Computed values

Crystal, Case, Functional, Remark, "Shortest Pt–F bond length, q = +4 [Å]", "Shortest Pt–F bond length, q = +3 [Å]"
cubic CaF2, interstitial Pt, HSE06 hybrid DFT, the guest may have taken a host atom's site, 1.90, 1.94